First-principles data

Calculations on the Ti₂Pd₃/GaAs(110) metal-semiconductor junction with r²SCAN with HSE06 band edges (remark: this method failed its lab check) yield a Φ_Bn of 0.50 eV and a Φ_Bp of 0.72 eV.

With HSE06 with r²SCAN's spin-orbit shift, we obtain for the 2D heterostructure InSe/WTeS a computed bandgap of WTeS of 1.649 eV and a computed bandgap of InSe of 2.388 eV.

With r2SCAN meta-GGA, we obtain for ZrRuSi on H-terminated diamond(001) an interfacial energy σ of 2.05 J m-2.

Calculations on CuPd(110)/CoSi(001) (FeSi structure) with r²SCAN+rVV10 yield a separation between the metal and substrate slabs of 1.82 Å.

With HSE06 + SOC, we obtain for CdSe/Cd0.875Mg0.125Se on CdSe(110) a conduction band step from CdSe to Cd₀.₈₇₅Mg₀.₁₂₅Se of 0.126 eV, a valence band step from Cd₀.₈₇₅Mg₀.₁₂₅Se to CdSe of 0.081 eV, a computed bandgap of CdSe of 1.387 eV and a computed bandgap of Cd₀.₈₇₅Mg₀.₁₂₅Se of 1.594 eV.

Calculations on R-3m KLaTe2(10-11) on R3c LiTaO3(11-20) with r²SCAN+rVV10 yield an ideal work of separation of 0.96 J m-2, a shortest nearest-neighbor distance across the interface of 2.29 Å and an interfacial dipole of -0.11 eV.

Calculations on the a-Al₂O₃–crystalline Ti interface, with 4.5 O/nm² at the interface with r²SCAN with HSE06 band edges (remark: a learned potential made the glass; doubtful) yield a Φ_Bp of 4.739 eV.

With r²SCAN with HSE06 band edges, we obtain for the a-ZrO₂–crystalline Pt₃Ta interface, with 2 O/nm² at the interface (remark: a learned potential made the glass; doubtful) a Φ_Bp of 2.955 eV.

With r²SCAN+rVV10, we obtain for CuAlTe₂(001) on a HfS₂(0001) substrate an ideal work of separation of 0.14 J m-2, a shortest nearest-neighbor distance across the interface of 3.56 Å and an interfacial dipole of -0.09 eV.

Calculations on Br in an interfacial interstitial site of the Ge-on-Si(110) heterostructure (2D concentration of 1.59×10¹⁴ atoms per cm²) with HSE06 hybrid DFT (remark: another sort of site lies lower) yield a solute segregation energy ΔE_seg referenced to a bulk-like site in Si of -0.24 eV, a solute segregation energy ΔE_seg referenced to a bulk-like site in Ge of -0.04 eV and an impurity energy in bulk germanium relative to bulk silicon of -0.19 eV.

With r²SCAN+rVV10 with HSE06 band edges, we obtain for a tetragonal YSi₂(103)/SrCN₂(011̄2) stack (remark: this method failed a lab check: a barrier's change between two metals on one substrate) a Φ_Bn of 2.10 eV and a Φ_Bp of 2.31 eV.

Calculations on the V₂C/diamond(110) metal-semiconductor junction with r2SCAN meta-GGA yield an interfacial energy σ of 3.81 J m-2.